Simulation summary

## Co4Zn (I4/m), spins 120° spiral
rVV10 results
total magnetic moment per atom: 0.0 μB/atom

## GaHgSe2 (I4/mcm), at p = 4 GPa
DFT (r2SCAN) results
cell length a: 7.659 Å
unit cell dimension c: 6.113 Å
density: 7.932 g/cc
mean NN distance: 2.572 Å
longest Hg bond length in the first coordination shell: 3.222 Å
ΔV/V_0: -9.475 %